Simulation summary

## Mn2CoIn (space group P4mm)
DFT-PBEsol results
remark: doubtful
lowest zone-centre optic mode frequency (negative when imaginary): 141.8 cm^-1

## actinium aluminum indium telluride Ac2AlInTe4 (space group Pm, No. 6)
DFT-r2SCAN results
density ρ: 6.924 g/cc
mean nearest-neighbour distance: 3.043 Å
unit-cell edge length a: 6.563 Å
lattice constant b: 4.698 Å
c-axis length: 9.167 Å
cell angle beta (conventional cell): 110.2 °

## Cd3Mg2S4Te (space group R3m)
DFT-PBEsol results
heat of formation: -0.82 eV atom⁻¹

## BaScSiF (space group P4/nmm, No. 129), -1.5% biaxial strain parallel to (100)
DFT-PBEsol results
volume per atom: 23.7 Å3/atom